Computed values

r2SCAN gives Sb on C's site in 3C-SiC (F-43m) (charge +1) a d_Sb–Si (4 nearest Si) of 2.31 angstrom and a Sb–Si bond-stretching stiffness for each of the 4 Si atoms closest to Sb of 17.7 eV/Å².